formula & space group & method & θ$_{D}$^el [K] \\
\hline
Ag$_{2}$MgY & P4/mmm & DFT-r2SCAN & 239.0 \\